Simulation summary

HSE06+D3(BJ) predicts that monoclinic Bi2Sb2S2Te3Se (Cm) (remark: doubtful: it includes the strain energy of another functional's geometry) has a mixing enthalpy with respect to Cm BiSbSTe2 and Cm BiSbSSe2 of 15.67 meV/atom.